Calculations on Au2CoNi3Pd (space group Imm2) with PET-OMat-S (machine-learned potential) yield a volume per atom of 14 Å³ per atom.
With r2SCAN+D3(BJ), we obtain for a nanosheet of AsCo2Te2 (space group P63/mmc) (2 monolayers) an average distance from each atom to its closest neighbor of 2.451 Å, a distance between the outermost atomic planes of 13.89 Å and a mean interlayer distance of 8.601 Å.
Calculations on Fe4Rh5Zn (space group P4/mmm) with PBEsol yield a formation energy of -0.1 eV per atom.
With r2SCAN, we obtain for a (001)-oriented film of MgSnZr (~8 Å thick, indexed on the ordered crystal's axes) a density of states within about 0.2 eV of the Fermi energy of 0.673 states/eV per atom.
Calculations on a Tl-on-Al substitution (Tl_Al) in Al2Ge4Sr3 (space group C2/m) (substitution level 1/6) with M08-HX (remark: doubtful) yield a calculated largest energy gap near the Fermi level of 0.855 eV and a calculated energy of the lowest unoccupied state relative to the highest occupied state of 0.855 eV.
Calculations on Al10MoNb2Pt2W (space group Fmm2) with r2SCAN yield a D_calc of 7.650 g/cc, an average distance from each atom to its closest neighbor of 2.654 Å, an a of 7.413 Å, a length of lattice vector b of 7.558 Å, a c-axis length of 17.44 Å and an average distance between Mo and its 12 nearest neighbours of 2.784 Å.
With r2SCAN, we obtain for a neutral Al vacancy (next to 3 As and 1 P) in In2Al3PAs4 (space group R3m) (40-atom cell) (remark: doubtful: the moment doesn't fit the electron count, so bands are partly filled on this k-mesh) a net μ_spin per cell of 1.216 μB and a maximum site-projected spin moment of 0.413 μB.
With PBEsol, we obtain for a (010)-oriented surface of Ge4S2SeTe (space group P21/m) (slab thickness = 3.9 Å) a calculated Eg^dir of 0.998 eV.
With PBEsol, we obtain for a neutral O interstitial in Pd5Cu5B2 (space group F-43m) (24-atom cell, from the pure elements) a formation enthalpy of 0.2 eV.
With r2SCAN+SOC, we obtain for a (10-11)-oriented surface of IrRu4 (space group R-3m) (slab thickness = 6.9 Å) (remark: doubtful: it includes the strain energy of another functional's geometry) a specific surface energy of 3.1 J/m².
With rev-vdW-DF2, we obtain for an As-on-N substitution (As_N) (site 2 of 4) in CN4NbW4 (space group P3m1) (substitution level 1/16) a density of states within about 0.4 eV of the Fermi energy of 0.303 states/eV per atom.
Calculations on a S-on-Se substitution (S_Se) in Pd5Se2 (space group P-1) (substitution level 1/8) with PBEsol yield a ΔE_sub of -0.1 eV.
With WC, we obtain for Au3La2Ni3Pd (space group Cm) (remark: doubtful: it includes the strain energy of another functional's geometry) a formation energy of -0.5 eV per atom.
With HSE12s, we obtain for the (11-20) surface of Rh2Sn3 (space group P63/mmc) (8.3 Å film) (remark: doubtful: it includes the strain energy of another functional's geometry) a specific surface energy of 1.2 J/m².
Calculations on the (110) surface of HgSb2 (space group I41/amd) (6.2 Å film) with HSE12s yield a work function Φ of 4.5 eV.
Calculations on a (100)-oriented film of GeMgMn (roughly 8 Å in thickness, outermost Mg sites occupied by Zn) with r2SCAN yield a density of states within about 0.2 eV of the Fermi energy of 0.570 states/eV per atom, a spin polarisation near the Fermi level of -28.99 % and a maximum site-projected spin moment of 3.703 μB.
With r2SCAN, we obtain for Ti3Au3Zn3AlGa2 (space group P-1) a density of states within about 0.4 eV of the Fermi energy of 0.548 states/eV per atom, a G_Hill of 61.70 GPa, an aggregate Young's modulus Y (VRH) of 160.3 GPa, a mixing enthalpy with respect to Pmmm TiAuZnGa and Pmmm TiAuZnAl of 0.140 meV/atom, a νH of 0.299 and a longitudinal wave speed cL in a polycrystal of 4.705 km s⁻¹.
Calculations on a neutral missing Y atom (v_Y) in Ga6RhY2 (space group P-3) (relative to the pure elements, supercell of 27 atoms) with MACE-MPA-0 (machine-learned potential) yield a formation enthalpy of 2.8 eV.
With MACE-MPA-0 (machine-learned potential), we obtain for Ni7Li4Cu (space group Pm) a volume per atom of 12 Å³ per atom.
With LDA, we obtain for a neutral Ni-on-As antisite defect (Ni_As) in As2NiRb2 (space group Cmcm) (relative to the pure elements, supercell of 30 atoms) (remark: doubtful: it includes the strain energy of another functional's geometry) a formation enthalpy of 3.7 eV.
Calculations on a S-on-O substitution (S_O) (3-fold site) in Br2CaH2O2Pb (space group Cm) (substitution level 1/8) with r2SCAN+rVV10 yield a ΔE_sub of 3.0 eV.
With r2SCAN, we obtain for a (110)-oriented surface of Al5CoIr4 (space group P4/mmm) (slab thickness = 4.2 Å) a work function Φ of 4.9 eV.
Calculations on a (010)-oriented surface of CdHgMgTe3 (space group Cm) (slab thickness = 9.2 Å) with SCAN+rVV10 (remark: doubtful: it includes the strain energy of another functional's geometry) yield a specific surface energy of 0.3 J/m².
Calculations on Ca2MgS2Te (space group Immm) with PBEsol yield a volume per atom of 23 Å³ per atom.